[r²SCAN+rVV10] InCl3 on the bare rhodium (111) surface, molecularly adsorbed at 1.01 per nm² (remark: at best metastable, as a reacted form is lower in r2SCAN+rVV10): shortest bond from adsorbate In to surface Rh = 2.70 Å, shortest bond from adsorbate Cl to surface Rh = 2.44 Å, largest change in In-Cl bond length on adsorption = 0.361 Å